First-principles data

Formula  Symmetry  Theory  Remark  ΔH_mix relative to MgO (Fm-3m) and ZnO (Fm-3m) [meV per atom]
ZnMgO₂  P4/mmm, No. 123  DFT-PBEsol  doubtful: it includes the strain energy of another functional's geometry  -9.726